{"formula": "SrAg5In", "case": "(100) thin film, about 7 Å thick, with Li for the outermost Ag", "xc": "DFT (LDA)", "DOS within ~0.2 eV of EF [states/eV per atom]": 0.479}
{"formula": "ScZr3Cu4", "sg": "P4/mmm", "case": "(110) surface plane, 6.8 Å film", "xc": "DFT-PBEsol", "DOS within ~0.2 eV of EF [states/eV per atom]": 1.116}
{"formula": "Ta6Ru5Rh", "case": "(100) thin film, about 12 Å thick ({110} on the underlying tetragonal axes)", "xc": "HSE03", "DOS within ~0.2 eV of EF [states/eV per atom]": 0.698}
{"formula": "SrLaCo", "sg": "Cmcm", "case": "(001) surface plane, 9.8 Å film", "xc": "DFT-PBEsol", "DOS within ~0.2 eV of EF [states/eV per atom]": 0.984}
{"formula": "Ru4Pt3", "sg": "I4/mmm", "case": "(110) surface, 9.5 Å film", "xc": "DFT-r2SCAN", "DOS within ~0.2 eV of EF [states/eV per atom]": 1.072}
{"formula": "Cu2FeAlO4", "sg": "P-3m1", "case": "(10-10) surface plane, 7.3 Å film", "xc": "DFT-PBEsol", "remark": "doubtful: the run may have ended in a false, metastable or unconverged electronic or spin state", "DOS within ~0.2 eV of EF [states/eV per atom]": 0.294, "spin polarisation of the electronic states near the Fermi level [%]": -89.50, "largest atomic spin magnetic moment [μ_B]": 2.471}
{"formula": "RuRhPt2Al4", "sg": "P4mm", "case": "(110) surface plane, 10.9 Å film", "xc": "DFT-PBEsol", "DOS within ~0.2 eV of EF [states/eV per atom]": 0.341}
{"formula": "In2Al", "sg": "C2/c", "case": "(001) surface plane, 6.7 Å film", "xc": "r2SCAN+D3(BJ)-ATM+SOC", "DOS within ~0.2 eV of EF [states/eV per atom]": 0.388}
{"formula": "CaBi", "sg": "P4/mmm", "case": "(110) surface plane, 7.9 Å film", "xc": "DFT-HSE06", "remark": "doubtful", "DOS within ~0.2 eV of EF [states/eV per atom]": 0.689}
{"formula": "BaSnBi2", "sg": "Cmcm", "case": "(110) surface plane, 9.0 Å film", "xc": "DFT-HSE06", "DOS within ~0.2 eV of EF [states/eV per atom]": 0.516}
{"formula": "Ni4ZnAl3", "sg": "P4/mmm", "case": "(110) surface, 10.1 Å film", "xc": "HSE12", "DOS within ~0.2 eV of EF [states/eV per atom]": 0.367}
{"formula": "Hf3Zn2", "sg": "P4/mmm", "case": "(101) surface, 9.5 Å film", "xc": "vdW-DF2", "DOS within ~0.2 eV of EF [states/eV per atom]": 0.911}
{"formula": "LaCo2Zn5", "case": "(010) thin film, about 7 Å thick (on the ordered crystal's own axes)", "xc": "DFT-HSE06", "remark": "doubtful", "DOS within ~0.2 eV of EF [states/eV per atom]": 0.365}
{"formula": "Pd2NiAu", "sg": "R-3m", "case": "(10-10) surface plane, 4.8 Å film", "xc": "DFT-PBEsol", "DOS within ~0.2 eV of EF [states/eV per atom]": 1.366, "spin polarisation of the electronic states near the Fermi level [%]": -63.58, "largest atomic spin magnetic moment [μ_B]": 0.991}
{"formula": "TiRh2Al3", "sg": "P4/mmm", "case": "(110) surface, 8.3 Å film", "xc": "DFT-PBEsol", "DOS within ~0.2 eV of EF [states/eV per atom]": 0.657}
{"formula": "Ag7In3", "sg": "C2/m", "case": "(100) surface plane, 7.3 Å film", "xc": "WC", "DOS within ~0.2 eV of EF [states/eV per atom]": 0.480}